Simulation summary

orthorhombic ZrTiSi₂(100) slab [No. 31], 7.4 Å thick film | PBE | workfunction: 3.7 eV
tetragonal iridium oxide (IrO₂) [No. 136], (100)-oriented surface, 11.4 Å thick film | RPBE | workfunction: 6.0 eV
monoclinic W₃Mo₄(001) slab [No. 12], 5.2 Å thick film | PBE | workfunction: 3.7 eV
trigonal InAuCuSb(11-20) slab [No. 156], 8.6 Å thick film | PBEsol | workfunction: 4.4 eV
NaHg2 [P6/mmm], (10-11) surface, 10.7 Å film | PBE | workfunction: 3.3 eV
Sr₂AuC, (001)-oriented film, t ≈ 10 Å, outermost Au atoms replaced with As | PBE | workfunction: 2.7 eV
tetragonal LaCu₂Si₂(100) slab [No. 139], 8.2 Å thick film | PBEsol | workfunction: 3.9 eV
Al₂Cu, (110)-oriented film, thickness ≈ 8 Å | PBEsol | workfunction: 4.7 eV